Calculated properties

DFT-r2SCAN predicts that tetragonal NbWMo14 in P4/mmm, no. 123 has an Im ε_inter at ħω = 3 eV of 24 and an Im ε_inter at ħω = 5 eV of 21. r2SCAN+U predicts that triclinic CaCoP2O7 in P-1, no. 2 has a rigidity modulus of 41.6 GPa, an elastic modulus of 106 GPa, a negative ratio of transverse to axial strain of 0.27, a density ρ of 3.60 g/cm3, a bulk modulus (K) of 70.3 GPa and a universal elastic anisotropy index of 1.9. r2SCAN with spin–orbit coupling gives C12H8Cl2N2O5 in P-1 a valence-band spin splitting of 0.00 meV, a valence-band spin-splitting strength αv of 0.00 eV Å, a CB spin splitting of 0.00 meV and a conduction-band spin-splitting coefficient α of 0.00 eV Å. DFT-r2SCAN predicts that rhombohedral Cs2Pa3ReO12 in R-3m, no. 166 has a cesium electric field gradient (Vzz) of 0.89 ×10²¹ V/m², an asymmetry parameter η of the Cs EFG tensor of 0.00, an abs(CQ) for Cs of 0.073 MHz, a highest Cs NQR frequency of 0.016 MHz, a protactinium electric field gradient (Vzz) of 13.3 ×10²¹ V/m² and an asymmetry parameter η of the Pa EFG tensor of 0.69. DFT-r2SCAN gives orthorhombic Sc2Pt4InSi in Amm2, no. 38 a mean Bader atomic volume of scandium of 10.3 Å3, a mean Bader atomic volume of platinum of 22.2 Å3, a mean Bader atomic volume of indium of 16.3 Å3 and a mean Bader atomic volume of silicon of 11.3 Å3. DFT-r2SCAN gives monoclinic Mn2ZnN in C2/m, no. 12 a bulk elastic modulus of 102 GPa. r2SCAN+U predicts that LiUF5 in I41/a has an electron effective mass for density of states calculations of 11 m_0, an effective density of states in the conduction band at room temperature of 9.1e+20 per cm³, an energy separation to the next conduction band of the same spin of 0.00 eV, a ΔE from CBM to opposite-spin CBM of 1.09 eV, a hole effective mass of 25 m_0 and a hole DOS effective mass of 8.0 m_0. DFT-r2SCAN gives orthorhombic TlPaNpO6 in Imma, no. 74 an electron effective mass for density of states calculations of 11 m_0, an effective density of states in the conduction band at room temperature of 9.2e+20 per cm³, an energy separation to the next conduction band of the same spin of 0.00 eV, a hole DOS effective mass of 32 m_0, an effective density of states for holes at room temperature of 4.6e+21 per cm³ and a VB1–VB2 splitting in the spin channel of the VBM of 0.00 eV. DFT-HSE06 gives NaCuAs2Se4 in Fmm2 a computed E_gap of 0.00 eV. DFT-r2SCAN predicts that cubic MgAg4Bi in F-43m, no. 216 has an optical reflectivity R at 450 nm of 58 %, an optical reflectivity R at 550 nm of 66 %, an optical reflectivity R at 633 nm of 65 % and an optical reflectivity R at 650 nm of 64 %. r2SCAN+rVV10 gives triclinic C13H13FN2O3 in P-1, no. 2 a N 2p PDOS per atom integrated over occupied states of 3.5, a centroid of the occupied N 2p PDOS (E_VBM = 0) of -4.99 eV, a F 2p PDOS per atom integrated over occupied states of 5.2 and a centroid of the occupied F 2p PDOS (E_VBM = 0) of -6.74 eV. DFT-r2SCAN gives Sr4Pd3Si in Pmm2 an interband ε2 averaged over 800–2500 nm of 21. r2SCAN+U shifted to the HSE06 gap gives trigonal Zn4CoO5 in P3m1, no. 156 a computed absorption threshold measured from the band-gap energy of 0.43 eV, an optical absorption edge at 10 μm⁻¹ (direct transitions only) of 3.49 eV, an α_dir(589 nm) of 0.13 per μm and an ideal solar conversion efficiency of a 0.5 micron thick PV cell without phonon-assisted absorption of 14.1 %. DFT-r2SCAN gives orthorhombic La3Ni2Pt2Ge4 in Immm, no. 71 a resistivity × MFP, worst axis of 29.8 ×10⁻¹⁶ Ω m². DFT-r2SCAN gives monoclinic K3CmV2O8 in P21/m, no. 11 a formation energy per atom of -2.75 eV/atom. r2SCAN shifted to the HSE06 gap predicts that rhombohedral HfV(PO4)3 in R3c, no. 161 has a computed absorption threshold measured from the band-gap energy of 0.03 eV, an optical absorption edge at 10 μm⁻¹ (direct transitions only) of 2.90 eV, an α_dir(589 nm) of 0.00 per μm and an ideal solar conversion efficiency of a 0.5 micron thick PV cell without phonon-assisted absorption of 9.2 %.